[HSE06] alpha-Al₂O₃ [R-3c], O vacancy, charge +1, spin 1/2, about C2 symmetry, nucleus: O with 4 Al at 1.84 to 2.01 Å, 1.95 Å from the atom with the most spin, mean of 2 alike: isotropic part of the ¹⁷O hyperfine tensor = -26.4 MHz, ¹⁷O anisotropic hfi parameter (A∥ − a)/2 = -4.37 MHz, electric quadrupole interaction constant eQV_zz/h of O-17 = 2.93 MHz, ηQ = 0.68, Voronoi atomic spin population ρ = 0.029 electrons, atomic s spin population ρs (PAW sphere) = 0.003 electrons
[HSE06] baddeleyite (ZrO₂), O-site C, charge +1, spin 1/2, on the O site with 3 Zr at a mean 2.09 Å, about C1 symmetry, nucleus: O with 1 C at 1.38 Å and 3 Zr at 2.13 to 2.80 Å, 1.38 Å from the atom with the most spin (remark: this charge is never the stable one): isotropic part of the ¹⁷O hyperfine tensor = -14.4 MHz, ¹⁷O anisotropic hfi parameter (A∥ − a)/2 = -20.1 MHz, electric quadrupole interaction constant eQV_zz/h of O-17 = -7.42 MHz, ηQ = 0.41, Voronoi atomic spin population ρ = 0.119 electrons, atomic s spin population ρs (PAW sphere) = 0.002 electrons
[PBEsol on HSE06 geometries] α-quartz GeO2 [P3121], vacancy of O, charge +1, spin 1/2, about C1 symmetry, nucleus: O with 2 Ge at 1.74 to 1.76 Å, 1.76 Å from the atom with the most spin (remark: this charge is never the stable one): isotropic part of the ¹⁷O hyperfine tensor = -76.8 MHz, ¹⁷O anisotropic hfi parameter (A∥ − a)/2 = -12.4 MHz, electric quadrupole interaction constant eQV_zz/h of O-17 = -7.49 MHz, Voronoi atomic spin population ρ = 0.081 electrons
[PBEsol on HSE06 geometries] HfSiO4 [I41/amd], Ge on Hf's site, charge -1, spin 1/2, about C2v symmetry, nucleus: O with 1 Si at 1.62 Å, 1 Ge at 2.10 Å and 1 Hf at 2.12 Å, 2.1 Å from the atom with the most spin, mean of 2 alike (remark: this charge is never the stable one): isotropic part of the ¹⁷O hyperfine tensor = -11.8 MHz, ¹⁷O anisotropic hfi parameter (A∥ − a)/2 = -6.55 MHz, electric quadrupole interaction constant eQV_zz/h of O-17 = 3.19 MHz, Voronoi atomic spin population ρ = 0.041 electrons
[HSE06] alpha-quartz SiO2 [P3221], C on O's site next to C on Si's site, charge -1, spin 1/2, about C1 symmetry, nucleus: O with 2 Si at 1.58 to 1.65 Å, 2.66 Å from the atom with the most spin (remark: this charge is never the stable one): isotropic part of the ¹⁷O hyperfine tensor = -11.0 MHz, ¹⁷O anisotropic hfi parameter (A∥ − a)/2 = -2.64 MHz, electric quadrupole interaction constant eQV_zz/h of O-17 = -5.89 MHz, ηQ = 0.27, Voronoi atomic spin population ρ = 0.016 electrons, atomic s spin population ρs (PAW sphere) = 0.001 electrons
[DD-PBE0 on HSE06 geometries] baddeleyite-type HfO₂, Hf-site Cu, charge -1, spin 1, about C1 symmetry, nucleus: O with 3 Hf at 2.13 to 2.22 Å and 1 Cu at 2.15 Å, 2.15 Å from the atom with the most spin (remark: the ground state is unsure): isotropic part of the ¹⁷O hyperfine tensor = -17.3 MHz, ¹⁷O anisotropic hfi parameter (A∥ − a)/2 = -8.95 MHz, electric quadrupole interaction constant eQV_zz/h of O-17 = -2.00 MHz, Voronoi atomic spin population ρ = 0.105 electrons
[PBEsol on HSE06 geometries] Si2N2O [Cmc21], Zn on Si's site, charge -1, spin 1/2, about C1 symmetry, nucleus: O with 2 Si at 1.62 to 1.63 Å, 2.71 Å from the atom with the most spin: isotropic part of the ¹⁷O hyperfine tensor = -1.98 MHz, ¹⁷O anisotropic hfi parameter (A∥ − a)/2 = -3.86 MHz, electric quadrupole interaction constant eQV_zz/h of O-17 = -5.05 MHz, Voronoi atomic spin population ρ = 0.022 electrons
[r2SCAN on HSE06 geometries] beta-Si₃N₄, defect pair of Si-site Mg and N-site O, charge +1, spin 1, on the N site with 3 Si at a mean 1.74 Å, about C1 symmetry, nucleus: O with 2 Si at 1.68 to 1.71 Å and 1 Mg at 1.94 Å, part of the defect, 3.24 Å from the atom with the most spin (remark: in a test radical the isotropic part was over 25% off the all-electron value): isotropic part of the ¹⁷O hyperfine tensor = 0.59 MHz, ¹⁷O anisotropic hfi parameter (A∥ − a)/2 = -0.17 MHz